Calculated properties

Formula  System  Functional  Remark  ⁷¹Ga QCC (C_Q) [MHz]
amorphous InGaZnO4 of low density (4.75 g/cm³)  Ga atom (bonded to 4 O; 3.87 Å from the defect) at an O vacancy (charge 0; the missing O was bonded to 1 Ga and 2 Zn; nearest metals Ga at 1.5 Å, Zn at 1.7 Å, Zn at 2.8 Å, In at 3.1 Å and Ga at 3.6 Å)  HSE06 on r2SCAN geometries  such values missed their lab check; a learned potential made the glass  -9.6